First-principles data

trigonal tungsten sulfoselenide (space group #157) / r2SCAN+rVV10 / mean atomic volume 20 Å3/atom
PbMnSBr2 (space group Cmcm) / r2SCAN+U+rVV10 / mean atomic volume 26 Å3/atom
monoclinic K₆GeO₄(SO₄) (space group #4) / HSE06 / mean atomic volume 18 Å3/atom
monoclinic TiNb₄MoSn₂ (space group #6) / r2SCAN / mean atomic volume 18 Å3/atom
tetragonal KBiTi₂O₆ (space group #107) / r2SCAN / mean atomic volume 13 Å3/atom
orthorhombic MnTiGeO₅ (space group #58) / r2SCAN+U / mean atomic volume 13 Å3/atom
TiRuP (space group P-62m) / r2SCAN+rVV10 / mean atomic volume 14 Å3/atom
cubic NiCuBe₂ (space group #225) / r2SCAN+rVV10 / mean atomic volume 9 Å3/atom